First-principles data

AgIn2Sc in #123, P4/mmm order with 67% unlike pairs / r2SCAN / calculated density 7.541 g/cm3 / average nearest-neighbor distance 3.087 Å
zirconium disulfide (ZrS2) in #186 / r2SCAN+rVV10 / calculated density 3.721 g/cm3 / average nearest-neighbor distance 2.566 Å / a-axis lattice constant 3.677 Å / length of lattice vector c 11.84 Å / mean bond length between the Zr site and its 6 nearest neighbours 2.566 Å [lab value: ZrS2 (hexagonal, P-3m1): density 3.82 g/cm³ (theoretical density)]
MgSe4Sn2Sr in #65 / r2SCAN / calculated density 5.229 g/cm3 / average nearest-neighbor distance 2.910 Å
FeHfRhTl in #216 / r2SCAN / calculated density 13.97 g/cm3 / average nearest-neighbor distance 2.755 Å / a-axis lattice constant 6.363 Å / mean bond length between the Tl site and its 8 nearest neighbours 2.755 Å
CoCu2Al3 in P-3m1 / r2SCAN / calculated density 6.018 g/cm3 / average nearest-neighbor distance 2.470 Å / a-axis lattice constant 4.094 Å / length of lattice vector c 5.074 Å / mean bond length between the Co site and its 8 nearest neighbours 2.510 Å
BeCd6Te7 in #160 / r2SCAN / calculated density 5.575 g/cm3 / average nearest-neighbor distance 2.756 Å / a-axis lattice constant 4.550 Å / length of lattice vector c 78.58 Å / mean bond length between the Be site and its 4 nearest neighbours 2.639 Å
CrTi5ZrN7 in R3m / PBEsol / calculated density 5.993 g/cm3 / average nearest-neighbor distance 2.105 Å / a-axis lattice constant 3.012 Å / length of lattice vector c 50.86 Å / mean bond length between the Zr site and its 6 nearest neighbours 2.226 Å
CaMg4O8Sr3 in #6 / r2SCAN / calculated density 4.252 g/cm3 / average nearest-neighbor distance 2.145 Å / a-axis lattice constant 5.662 Å / b-axis lattice constant 3.375 Å / length of lattice vector c 10.79 Å / angle between the a and c axes of the conventional cell 90.06 °
SmMn2Ga2 in I4/mmm / PBEsol (remark: not the ground state) / calculated density 7.561 g/cm3 / average nearest-neighbor distance 2.592 Å / a-axis lattice constant 3.974 Å / length of lattice vector c 11.12 Å / mean bond length between the Ga site and its 5 nearest neighbours 2.500 Å
Fe2Co3Al in C2/m / PBEsol / calculated density 7.871 g/cm3 / average nearest-neighbor distance 2.410 Å / a-axis lattice constant 8.410 Å / b-axis lattice constant 3.918 Å / length of lattice vector c 4.836 Å / angle between the a and c axes of the conventional cell 123.4 °
AgPSeTe in #160 / r2SCAN / calculated density 5.192 g/cm3 / average nearest-neighbor distance 2.536 Å / a-axis lattice constant 4.494 Å / length of lattice vector c 18.95 Å / mean bond length between the Ag site and its 4 nearest neighbours 2.702 Å
C16H12N8O2 in #2 / HSE06+D3 / calculated density 1.547 g/cm3 / average nearest-neighbor distance 1.165 Å / a-axis lattice constant 5.323 Å / b-axis lattice constant 7.729 Å / length of lattice vector c 9.328 Å / mean bond length between the O site and its 2 nearest neighbours 1.358 Å
Hg2S2SeZn in #107 / r2SCAN / calculated density 8.100 g/cm3 / average nearest-neighbor distance 2.612 Å / a-axis lattice constant 3.855 Å / length of lattice vector c 16.82 Å / mean bond length between the Hg site and its 6 nearest neighbours 2.783 Å
Ni4UZn in #216, +1.6% biaxial strain in the (001) plane / r2SCAN / calculated density 11.26 g/cm3 / average nearest-neighbor distance 2.508 Å / shortest Ni–neighbor distance in the first coordination shell 2.371 Å / longest center-to-vertex distance in the Ni coordination polyhedron 2.461 Å / ε⊥ (normal to the (001) plane) -1.814 %
Pb3Sn2Te6Zn in #12 / r2SCAN / calculated density 7.238 g/cm3 / average nearest-neighbor distance 3.036 Å / a-axis lattice constant 19.57 Å / b-axis lattice constant 4.526 Å / length of lattice vector c 9.065 Å / angle between the a and c axes of the conventional cell 105.0 °
Pt6AlIn in P4/mmm, P4/mmm order with 67% unlike pairs / r2SCAN / calculated density 17.63 g/cm3 / average nearest-neighbor distance 2.755 Å